First-principles data

monoclinic TlSbF6 (C2/m), +1% biaxial strain in the (001) plane, other dimensions held
functional: DFT (LDA)
calculated smallest direct gap: 4.276 eV

GaSb (Fm-3m)
functional: DFT-PBEsol
density of states within about 0.2 eV of the Fermi level: 0.556 states/eV per atom
mean Fermi velocity: 11.74 10⁵ m/s
energy relative to the zinc blende structure: 151.4 meV/atom

orthorhombic Hf3NbPd8 (Immm)
functional: PET-MAD-S 1.6 (machine-learned potential)
lowest optical phonon at the zone centre (negative if imaginary): -34.35 cm⁻¹

orthorhombic SnGe2SiO8 (Immm)
functional: DFT-PBEsol
energy of formation: -1.93 eV/atom

tetragonal SrRuO3 (I4/mcm)
functional: r2SCAN+SOC
net moment: 0.40 μB/atom
experimental value: SrRuO3 (Pnma): saturation moment per atom 0.32 μB

rhombohedral Mg2Pd3As (R-3m)
functional: DFT-HSE06
lowest optical phonon at the zone centre (negative if imaginary): -65.18 cm⁻¹

Ti4NiPd (Cmmm)
functional: DFT-r2SCAN
lowest optical phonon at the zone centre (negative if imaginary): 101.3 cm⁻¹

triclinic Ga3Sb3Te4Se2 (P-1)
functional: PET-OMAD-S (machine-learned potential)
bulk modulus: 46 GPa

orthorhombic BaCaCdP2 (Cmc2_1)
functional: DFT (LDA)
remark: doubtful: it includes the strain energy of another functional's geometry
energy of formation: -1.00 eV/atom

trigonal BaMgPH (P3m1)
functional: DFT-PBEsol
bulk modulus: 43 GPa

monoclinic K2CaGe2S4 (C2/m)
functional: DFT-r2SCAN
elastic Debye temperature: 256.4 K

Y2PtAg (Fm-3m)
functional: DFT-HSE06
density of states within about 0.2 eV of the Fermi level: 0.596 states/eV per atom
mean Fermi velocity: 6.217 10⁵ m/s
shear modulus (Hill average): 33.74 GPa
Young's modulus (Hill average): 90.13 GPa
elastic constant C11: 138.4 GPa
elastic constant C12: 67.88 GPa

trigonal Mg3Zn2HgS6 (P3m1)
functional: DFT-PBEsol
energy of formation: -1.00 eV/atom

BaPdZnIn (R3m)
functional: PET-OMAD-S (machine-learned potential)
energy of formation: -0.45 eV/atom

cubic Mg3ZnO (Pm-3m)
functional: r2SCAN-L
energy of formation: -0.97 eV/atom

La3AlS6 (P3m1)
functional: PET-OMAD-S+D3(BJ) (machine-learned potential)
energy of formation: -1.68 eV/atom